Ca₈As₅I [#82] by HSE06 => computed min. direct gap 2.38 eV, computed energy gap including spin-orbit interaction 2.12 eV, computed smallest same-k valence-to-conduction gap with SOC 2.28 eV
CoICl [#33] by HSE06 => computed min. direct gap 3.18 eV, computed energy gap including spin-orbit interaction 3.11 eV
BaLaCrTiO₆ [#216] by HSE06 => computed min. direct gap 3.53 eV
C₂₄H₃₀N₄NiO₂ [#2] by r²SCAN+rVV10 => computed min. direct gap 2.07 eV
OsP3O9 [P-1] by r2SCAN => computed min. direct gap 0.94 eV, computed energy gap including spin-orbit interaction 0.81 eV
AgHgSI [#51] by HSE06 => computed min. direct gap 2.44 eV, computed energy gap including spin-orbit interaction 2.27 eV, computed smallest same-k valence-to-conduction gap with SOC 2.31 eV
FeGa(BO₃)₂ [#148] by HSE06 => computed min. direct gap 3.70 eV
Na₄TlCl₅ [#71] by HSE06 => computed min. direct gap 3.83 eV, computed energy gap including spin-orbit interaction 3.56 eV, computed smallest same-k valence-to-conduction gap with SOC 3.57 eV
CsPO₃ [#14] by HSE06 => computed min. direct gap 7.13 eV, computed energy gap including spin-orbit interaction 7.12 eV
CrTiO₃(OH) [#26] by HSE06 => computed min. direct gap 3.52 eV
Tl₄Nb₂S₁₁ [#2] by r²SCAN+rVV10 => computed min. direct gap 1.36 eV, computed energy gap including spin-orbit interaction 1.28 eV
Cu₂AlBSe₄ [#82] by HSE06 => computed min. direct gap 2.64 eV, computed energy gap including spin-orbit interaction 2.61 eV
Co₂FeV₃(PO₄)₆ [#1] by HSE06 => computed min. direct gap 1.58 eV
PdF4 [P2/c] by HSE06 => computed min. direct gap 3.31 eV, computed energy gap including spin-orbit interaction 3.12 eV
K3AsS4 [Pnma] by r²SCAN+rVV10 => computed min. direct gap 2.53 eV
huntite-type DyAl₃(BO₃)₄ by HSE06 (remark: 4f levels left out) => computed min. direct gap 7.54 eV
S5I2O18 [C2/c] by HSE06 => computed min. direct gap 4.37 eV, computed energy gap including spin-orbit interaction 4.31 eV, computed smallest same-k valence-to-conduction gap with SOC 4.31 eV
BaSrMgSbAs [#36] by HSE06 => computed min. direct gap 1.25 eV, computed energy gap including spin-orbit interaction 1.17 eV, computed smallest same-k valence-to-conduction gap with SOC 1.17 eV
C18H18N2O6 [P-1] by HSE06 => computed min. direct gap 4.03 eV, computed energy gap including spin-orbit interaction 4.03 eV
NaAg₂YCl₆ [#146] by HSE06 => computed min. direct gap 4.36 eV, computed energy gap including spin-orbit interaction 4.31 eV
K2Se5 [C2/m] by HSE06 => computed min. direct gap 1.77 eV, computed energy gap including spin-orbit interaction 1.35 eV
K₃Tl₂InO₆ [#12] by HSE06 => computed min. direct gap 2.55 eV, computed energy gap including spin-orbit interaction 2.41 eV, computed smallest same-k valence-to-conduction gap with SOC 2.52 eV
MgPa8S17 [C2/m] by HSE06 => computed min. direct gap 1.61 eV
KPdPS₄ [#140] by HSE06 => computed min. direct gap 2.69 eV, computed energy gap including spin-orbit interaction 2.48 eV
Cs2MnTiS4 [Fddd] by HSE06 => computed min. direct gap 2.78 eV
Cs₂SrPu₃O₁₂ [#2] by r²SCAN+U => computed min. direct gap 1.65 eV, computed energy gap including spin-orbit interaction 1.18 eV
ordered Rb₀.₅Na₀.₅AlCl₄ [#148] by HSE06 => computed min. direct gap 6.94 eV, computed energy gap including spin-orbit interaction 6.91 eV
C18H12N2S2 [C2] by HSE06 => computed min. direct gap 3.95 eV, computed energy gap including spin-orbit interaction 3.92 eV
Ra₂CoNbO₆ [#139] by HSE06 => computed min. direct gap 2.50 eV, computed energy gap including spin-orbit interaction 2.41 eV
AgCrSnS₄ [#74] by HSE06 => computed min. direct gap 1.39 eV, computed energy gap including spin-orbit interaction 1.38 eV
SrRuIrO₆ [#149] by HSE06 => computed min. direct gap 1.77 eV
CsAgZrTe₃ [#11] by r²SCAN+rVV10 => computed min. direct gap 0.43 eV, computed energy gap including spin-orbit interaction 0.23 eV